Computed values

[the study of doping limits (r2SCAN, against HSE06's band edges)] Cu2HgSnSeS3 in Cm, #8: n-type doping limit below the CBM = -0.13 eV, E_pin(p-type) − E_VBM = 0.19 eV, higher of the two doping limits, each measured into the gap from its band edge = 0.19 eV
[r2SCAN, against HSE06's band edges] weberite-type La3TaO7 in Cmcm, #63, H interstitial (H_{i}): EC − ED = 1.41 eV, acceptor level above the VBM = 3.59 eV, energy separation between the deepest defect level and the nearest band edge = 1.41 eV, E_f(H_i⁺) at the VBM referenced to H2(g) = -2.08 eV
[r2SCANh] Zn8SbO5(BO3)2(OH)3 in C2, #5: heat of formation = -1.6 eV atom⁻¹
[HSE06] K4SrI6 in R-3c: calculated band gap Eg = 4.7 eV
[r2SCAN] Y3Au in Pnma: atomic volume = 29 Å³ per atom
[r2SCAN, at 300 K with vibrations] Mg3MoO6 in R3, #146: mean atomic volume at room temperature (r²SCAN, lattice vibrations included) = 10.61 Å³ per atom
[r2SCAN] U2Al in C2/m: atomic volume = 21 Å³ per atom
[r2SCAN] Ba2PbO3 in P21/c, #14, (100) facet: VBM depth below vacuum = 3.3 eV
[r2SCAN] BaCuSn2 in Cmcm, #63, (110) facet: adsorption energy of the undissociated H2 molecule with the r²SCAN meta-GGA = -0.10 eV
[an optimally tuned hybrid with spin-orbit coupling] Ba3SrSn2O6 in P-3m1: calculated band gap Eg = 3.3 eV
[r2SCAN+rVV10] copper(II) chromite (CuCr2O4) in I41/amd, #141, (211) facet (remark: may be polar): surface energy per unit area = 1.8 J m⁻²
[G₀W₀@r2SCAN (with r2SCAN's spin-orbit coupling added)] Sr8Bi5Cl in I-4, #82: calculated Eg^dir (G0W0+SOC) = 0.78 eV, lowest direct bandgap relative to the fundamental bandgap (one-shot GW with spin-orbit interaction) = 0.00 eV
[r2SCAN] Sr10O(PO4)6 in P3, (0001) surface: surface energy per unit area = 0.7 J m⁻²
[r2SCAN+rVV10] Li2BaAs in Pmmn, #59, (001) facet: surface energy per unit area = 0.6 J m⁻²
[the study of a defect (r2SCAN+rVV10, along one configuration coordinate)] Ag2HgGeSe2S2 in C2, #5, Si at the Se position (Si_{Se}): full width at half height of the defect luminescence band at room temperature = 0.36 eV, total Huang-Rhys (HR) factor of the defect centre = 78.6
[r2SCAN] RbDy2Ag3Te5 in Cmcm, #63 (remark: 4f moments left out): magnetization M = 0.0 Bohr magnetons per atom